Computed values

Within r2SCAN, orthorhombic PdRb2Sb2 (Cmcm) is found to have a density of 4.78 g/cm³, an energy above competing phases of -44 meV/atom and a cohesive energy of 2.73 eV/atom. rhombohedral B5CoTaV (R-3m) was studied in r2SCAN, where its formation energy equals -0.6 eV/atom. orthorhombic Ba3C2Ge4 (Ibam) was studied in r2SCAN+rVV10, where its shear modulus equals 18 GPa and its Young's modulus equals 46 GPa. rhombohedral bismuth fluoride (R-3) was studied in PBE, where its net magnetic moment equals 0.0 μB/atom. Within r2SCAN+U, LuInF6 (R-3) is found to have a net magnetic moment of 0.0 μB/atom. triclinic BCuP2Se6 (P1) was studied in r2SCAN+rVV10, where its volume equals 23 Å³/atom. LiLa2MnO6 (P-1) was studied in r2SCAN (remark: the magnetic order is undecided), where its largest atomic moment equals 1.96 μB, its magnetisation equals 0.21 T and its lead of parallel spins over the best other order equals 0.0 meV per magnetic atom. SiNHCl7 (P1) was studied in r2SCAN+rVV10, where its volume equals 26 Å³/atom. Within r2SCAN, tetragonal AgBa2O6U (I4/m) is found to have a largest atomic moment of 0.40 μB, a magnetisation of 0.00 T and a lead of parallel spins over the best other order of -19.2 meV per magnetic atom. orthorhombic Pd3S4Tl2 (Fddd) was studied in r2SCAN (remark: the crystal is unstable), where its energy given off on taking up O2 equals 4.36 eV per molecule. Cs2MgHgF6 (Fm-3m) was studied in the Bethe-Salpeter equation (on r2SCAN's bands), where its binding energy of the lowest singlet exciton by the Bethe-Salpeter equation equals 1.875 eV, its separation of the lowest singlet from the first that isn't dark equals 734 meV and its height of the lowest singlet exciton above the lowest triplet equals 943.9 meV. Within HSE06, cubic cesium hexafluoroosmate(V) (F-43m) is found to have a calculated least direct gap of 6.14 eV. half-Heusler PdSnTi (F-43m) was studied in r2SCAN, where its net magnetic moment equals 0.0 μB/atom. Within PBEsol+DMFT at 600 K with a fixed double counting, paramagnetic, Lu6Co6Ni16Al (Fm-3m) (double counting: fixed, kelvin: 600) is found to have a paramagnet's gap by DMFT of 0.0 eV, a mass enhancement by DMFT of 1.9, an electronic heat capacity coefficient γ by DMFT, per formula unit of 138.1 mJ/(mol K²), a paramagnet's largest lasting local moment along one axis by DMFT of 0.8 μB and a largest instantaneous local moment along one axis by DMFT of 1.56 μB. tetragonal Cu2NaSb2 (P4/nmm) was studied in r2SCAN+rVV10, where its shear modulus equals 8 GPa and its Young's modulus equals 24 GPa. Within G0W0 with the Bethe-Salpeter equation (from r2SCAN), cristobalite-type boron phosphate (I-4) (remark: estimated for the indirect exciton, with the direct one at 10.26 eV) is found to have a calculated optical gap by G0W0 and the Bethe-Salpeter equation of 9.99 eV. Within r2SCAN, CoP (Pnma) is found to have a largest atomic moment of 0.31 μB, a magnetisation of 0.15 T, a size of the spin polarisation at Fermi level of 53 % and a lead of parallel spins over the best other order of 7 meV per magnetic atom. tetragonal Ag2HgSnTe4 (I-4) was studied in r2SCAN+rVV10, where its bulk modulus equals 44 GPa. Ce3Fe2O9 (P4/mmm) was studied in r2SCAN, where its density equals 5.89 g/cm³, its energy above competing phases equals 52 meV/atom and its cohesive energy equals 6.28 eV/atom. orthorhombic Ir16Mn10P3 (Cmmm) was studied in r2SCAN, where its density equals 15.50 g/cm³, its energy above competing phases equals 143 meV/atom, its cohesive energy equals 5.72 eV/atom and its states at Fermi level equals 0.64 per eV per atom. Cs4PdSn4 (P42/n) was studied in PBE, where its density equals 4.44 g/cm³, its energy above competing phases equals 17 meV/atom and its cohesive energy equals 2.47 eV/atom. trigonal Ba2H3I (P-3m1) was studied in HSEsol, where its volume equals 23 Å³/atom. Within r2SCAN+rVV10, monoclinic GaOSe (P21) is found to have a calculated least direct gap of 1.47 eV. monoclinic Au2GeNiO4 (P2/m) was studied in r2SCAN+U, where its density equals 10.26 g/cm³ and its energy above competing phases equals 20 meV/atom. Rb2MnF4 (I4/mmm) was studied in r2SCAN+U, where its density equals 4.03 g/cm³ and its energy above competing phases equals -4 meV/atom. Experiment gives it a density of 3.95 g/cm³ (K2NiF4 type, 293 K, pycnometry). Within a test of r2SCAN+rVV10's magnetic order (no splitting calculated), Li2TcI6 (R-3) is found to have a mean altermagnetic splitting in HSE06 of 0.000 eV. Within r2SCAN, hexagonal InLaRh (P-62m) is found to have a formation energy of -0.8 eV/atom. cubic BaKNb2O6 (Fm-3m) was studied in r2SCAN, where its formation energy equals -3.0 eV/atom. Within r2SCAN+U, monoclinic AsCaCrO5 (C2/c) is found to have a formation energy of -2.3 eV/atom. Within r2SCAN+rVV10, rhombohedral chromium tritelluride (R-3) is found to have a largest atomic moment of 3.00 μB, a magnetisation of 0.00 T, a size of the spin polarisation at Fermi level of 0.0 % and a lead of parallel spins over the best other order of -66 meV per magnetic atom. hexagonal BRe3Si2Zr3 (P-62m) was studied in r2SCAN, where its calculated band gap equals 0.0 eV. Within rev-vdW-DF2, rhombohedral hexaiododisilane (R-3) is found to have a calculated band gap of 2.6 eV.